First-principles data

Task: estimate the PBEsol result for the band of the Si-H stretch of SiH bonded to three Si (5 modes per cell) at the reacting site before the step Si-H* + SiMe3(NMe2) → Si-SiMe3* + HNMe2 on H-terminated Si(111) (one H per surface Si atom) (1.2 nm² cell).
Answer: d_avg of the bonds involved in the stretching mode 1.509 Å